1. V4N3 (vanadium nitride) in I4/mmm, using the Nb4N3 cell parameters: optB88-vdW density of states within about 0.2 eV of the Fermi level 1.073 states/eV per atom
2. ordered CuGaSe1.5Te0.5 in C2: SevenNet-l3i5 (machine-learned potential) volume 23.9 Å³/atom
3. PbMg2ZnSe4 (lead magnesium zinc selenide) in Pm: HSE06 hybrid DFT volume 27.6 Å³/atom
4. CCr2LaSi2 in P4/mmm, -0.5% axial strain in the [001] direction: HSE06 hybrid DFT theoretical band gap 0.00 eV
5. MgZnS2 in Pmc21: r2SCAN meta-GGA (remark: without LO-TO splitting) top optical phonon 356 cm-1
6. InLiSSe in I2_12_12_1, +3% axial strain in the [100] direction: r2SCAN meta-GGA lattice constant a 5.958 Å, lattice constant b 5.863 Å, lattice constant c 11.32 Å, density 3.911 g/cm³, mean distance to the nearest neighbour 2.495 Å, shortest distance from Se to its first shell of neighbours 2.562 Å
7. PtPd2 in Cmcm, -4.5% uniaxial strain along [001], other dimensions held: r2SCAN-L density of states within about 0.2 eV of the Fermi level 1.842 states/eV per atom, energy relative to the unstrained cell 24.22 meV/atom, uniaxial stress, positive in tension -11.79 GPa
8. AgFPbTe in P4/nmm, pressurized to 3 GPa: DFT (PBEsol) static permittivity 43.9